DFT results

Calculations on Na3BF4I2 (space group P2_1) with DFT (PBE) yield a magnetic moment of 0.00 μB/atom.
With r2SCAN+U, we obtain for Li2Ni2F9 (lithium nickel fluoride) (space group P1) a ΔEf of -2.13 eV per atom.